Computed values

According to WC, the (10-10) surface of ScAu5 (P-62m, No. 189) (film thickness 4.3 Å) (remark: doubtful: it includes the strain energy of another functional's geometry) has a specific surface energy of 1.5 J m-2.
According to DFT (PBEsol), the (110) surface of HfPd2Cu (P4/mmm) (9.4 Å film) has a specific surface energy of 1.6 J m-2.